DFT results

| Compound | Space group | Case | Method | Remark | Result |
|---|---|---|---|---|---|
| reduced-density amorphous InGaZnO4 (ρ = 4.75 g cm⁻³) | - | Zn atom (bonded to 3 O at 1.91 to 1.95 Å), melt-quench model no. 8, without defects | r²SCAN with semicore states | such values missed their lab check; a learned potential made the glass | C_Q (e²qQ/h) of ⁶⁷Zn 47.8 MHz |
| gas-phase reaction CH2CHCCH → CH2CCCH + H | - | - | rev-vdW-DF2//PBE0-D3(BJ) | - | heat of reaction, ΔH, at 298 K 393.5 kJ mol⁻¹ |
| inward transport of atomic oxygen at the RuAl (100) facet terminated by aluminum | - | 1.4 × 10¹⁴ O atoms/cm², from the preferred adsorption site to the preferred site up to 2.15 Å below the surface | RPBE on rescaled rev-vdW-DF2 geometries | not checked against measurements | energy barrier for the entire pathway, neglecting zero-point vibrational energy 4.21 eV |
| F2(ads) on surface-fluorinated monoclinic-phase HfO2(-111) with 18.3 F per 100 Å² | - | associative (non-dissociative) adsorption at 0.76 nm⁻² | r²SCAN+rVV10 | not checked against measurements; the surface is metastable, as it has a lower form; at best metastable, as a reacted form is lower in r2SCAN+rVV10 | energy of adsorption, negative when adsorption is favorable -0.22 eV |
| CH3CH2CH2CH2(ads) → CH3CH2CH2CH(ads) + H(ads) on Si-terminated CoSi2(111) | - | - | harmonic transition-state theory on RPBE//rev-vdW-DF2 | - | log10(kf/s⁻¹) at 200 °C 5.0; log10(kf/s⁻¹) at 300 °C 6.3; log10(kf/s⁻¹) at 400 °C 7.2; log₁₀(k_−1/s⁻¹), reverse step, per site with θ = 1 for each reacting adsorbate, T = 300 °C 9.8 |
| 5-atom Co cluster on the TiN(111) surface terminated with a monolayer of F substituting for the next N layer | - | most stable three-dimensional or standing geometry | r²SCAN+rVV10 | an idealized termination | closest Co···Co contact within the cluster 2.26 angstrom; distance to the nearest surface F atom 2.05 angstrom; Bader net charge on the supported cluster (positive = electron-deficient) 0.74 e; sum of the Hirshfeld spin moments of the cluster atoms 10.1 Bohr magnetons; adhesion energy of the cluster to the support, without cluster relaxation energy (positive = attractive) 0.79 eV |
| the reaction CH3CH* → CH3C* + H* on Co(0001) | - | - | optB88-vdW//rev-vdW-DF2 | not checked against measurements | reaction energy for separately adsorbed reactants and products -0.58 eV |
| dimerized Si(100)-(2×1) with one terminal Si-H bond per dimer atom | - | etch step (*O)2(*SiH)SiF + HF(g) → (*O)(*SiH)SiF2 + *OH (HF breaking the Si-O back bond; O inserted in two of its back bonds), 1.18 nm² supercell | rev-vdW-DF2//r²SCAN+rVV10 | not checked against measurements | adsorption energy of the pre-reaction complex (negative if exothermic) -0.38 eV; E(product) − E(separated reactants) -0.58 eV |
| a-In-Ga-O (cation ratio In:Ga = 3:1) | - | In atom (bonded to 5 O; 3.13 Å from the defect) at interstitial H (charge -1; as a hydroxyl; nearest metals In at 2.6 Å, In at 2.7 Å, In at 2.8 Å, In at 2.9 Å and In at 3.1 Å) | HSE06 on r²SCAN geometries | such values missed their lab check, which had only other elements; a learned potential made the glass; it may ionize in a larger cell; metals trap two of the electrons, and in HSE06 such forms are almost never as stable as charge +1 | C_Q(¹¹⁵In) 76 MHz |
| dissociative (e,2e) reaction of gas-phase V(O)H2 leading to atomic O and rearranged VH2⁺ | - | - | B2GP-PLYP-D3(BJ)//ωB97X-D3(BJ) | not checked against measurements; an electronic state is unsure | thermodynamic energy threshold E_thr at 0 K 13.25 eV |
| amorphous Al2SiO5 | - | one triplet O2 molecule | r²SCAN+rVV10 | not checked against measurements; a learned potential made the glass; the search can miss sites where the gas takes an electron or reacts | overall permeation barrier along the optimal minimum-energy path (MEP) through the glass, referenced to the isolated gas species (5-cell median) 2.37 eV; ZPE-corrected permeation barrier (highest point on the lowest-barrier path through the glass, relative to the free gas, median of 5 cells) 2.43 eV |
| CH2C(CH2)NC(CH3)NC(CH2)CH2* → CH2C(CH)NC(CH3)NC(CH2)CH2* + H* step on the Ni-terminated δ-Ni2Si(100) slab (axes b < a < c) | - | - | rev-vdW-DF2 | - | r(C···H) of the scissile bond in the transition structure 1.93 angstrom; abs(ν_imag) at the TS, rigid slab 451 cm-1; q_Bader(ads) at the TS -1.41 e; zero-point vibrational energy correction to the forward reaction barrier -0.15 eV |
| amorphous SiO2 with 4.1 OH per nm² | - | tris(acetylacetonato)ruthenium adsorbed on a full inhibitor layer of acetic acid (bound by AcOH + OH* → C2H3O2* + H2O; 3.4 per nm²), 1.45 nm² cell | r²SCAN+rVV10 | not checked against measurements; crowded by its periodic images; one patch of a glass that a learned potential made; the slab has a lower form | energy of molecular adsorption, with negative values meaning bound -1.28 eV |
| (33-61)[1-100] symmetric tilt grain boundary of hcp Ru | - | - | LAK + Landauer transport | the same calculation in r2SCAN missed its lab check | area-specific resistance 0.342 fΩ m²; R̄ 33.9 %; specific Landauer conductance (per unit area) 0.9896 ×10¹⁵ S/m² |
| gaseous ZnCl(NSi2H6) | - | name: chloro(disilylamido)zinc | binary-encounter-Bethe (BEB) theory on Hartree-Fock orbitals with an ωB97M-V threshold | not checked against measurements | total cross section for ionization by electron impact at 10 eV 0.0400 Å²; total cross section for ionization by electron impact at 12 eV 0.311 Å²; total cross section for ionization by electron impact at 15 eV 1.90 Å²; total cross section for ionization by electron impact at 20 eV 5.54 Å²; total cross section for ionization by electron impact at 30 eV 10.5 Å²; total cross section for ionization by electron impact at 50 eV 14.4 Å² |
| one C atom filling a single Si vacancy in the top atomic layer of the Si-terminated (011) facet of IrSi | - | lattice parameters b < a < c | rev-vdW-DF2 | - | h_C above the clean-surface top atomic plane -0.28 angstrom; off-center displacement of C 0.52 angstrom; closest carbon–iridium contact distance 2.03 angstrom; partial charge on C from Bader analysis -0.49 e; largest shift in a host atom's position 0.72 angstrom |
| gas-phase reaction Si(NHMe)(NMe2)3 → Si(NMe2)3 + NHMe | - | - | a collision-limit estimate on PBE0-D3(BJ) | not checked against measurements | log10 of an upper bound on the high-pressure rate constant in s⁻¹ at 200 °C -25.4; log10 of an upper bound on the high-pressure rate constant in s⁻¹ at 300 °C -17.5; log10 of an upper bound on the high-pressure rate constant in s⁻¹ at 400 °C -11.9 |
| GaSb-I | - | C(Sb), charge state -1 | HSE06 | - | isotropic on-site force constant of C 12.9 eV/Å² |
| oxygen vacancy near the interface of (0001)-oriented Al0.25Ga0.75N with Al2O3 | - | z = 1.1 Å into the a-Al2O3 from interface 1, Al0.25Ga0.75N Ga face (0001) against amorphous Al2O3, coordinated by 2 Al and 1 Ga | r2SCAN | one site in one model; shallow levels aren't counted; a lower structure may be missing | stable charge state at the VBM of Al0.25Ga0.75N 2 e; favored charge state under n-type-limit conditions, EF = EC of Al0.25Ga0.75N 0.00 e |
| gas-phase dissociative electron attachment e⁻ + AlMe(OH) → Al(OH) + CH3⁻ | - | - | B2GP-PLYP-D3(BJ)//ωB97X-D3(BJ) | not checked against measurements | thermodynamic energy threshold E_thr at 0 K 1.44 eV |
| Ge(111)-H surface | - | reaction BCl3(g) + H* → BCl2* + HCl(g) (exchange with a surface group; the two bonds swap partners) at a surface Ge atom, surface cell area 1.25 nm² | transition-state theory on ωB97M-V//r²SCAN+rVV10 | not checked against measurements | log10 of the rate in s⁻¹ per unoccupied site for gas-phase reactant at 1 Torr crossing the barrier at 300 °C -10.2; log10 of the rate in s⁻¹ per unoccupied site for gas-phase reactant at 1 Torr crossing the barrier at 400 °C -8.3; log10 of the rate in s⁻¹ per unoccupied site for gas-phase reactant at 1 Torr crossing the barrier at 500 °C -6.9 |
| otherwise H-covered 4H-SiC(0001) with bilayer steps | - | reaction CH3* → CH2* + H* (decomposition of an adsorbed fragment; the group's H moves to a surface C atom that is two bonds from its site) at two neighbouring atoms of a step's edge (C-CH3 and bare C), 2.62 nm² cell | RPBE//r²SCAN+rVV10 | not checked against measurements | energy of reaction -0.21 eV |
| wurtzite AlN with 12.5% B and 12.5% Y on the cation sublattice | - | unstressed, one Al36B6Y6N48 SQS, uniform polarity inversion across the flat-layer hexagonal state | r2SCAN | - | spontaneous polarisation along c, taken as half the switched charge 130.1 μC/cm2 |
| NbC | Fm-3m | W on Nb's site, rich limits set by the pure elements or spontaneous vacancies, ignoring other compounds | r2SCAN | not checked against measurements | W impurity formation energy in the Nb-rich limit, referenced to bulk W 0.43 eV; W impurity formation energy in the C-rich limit, referenced to bulk W 0.37 eV |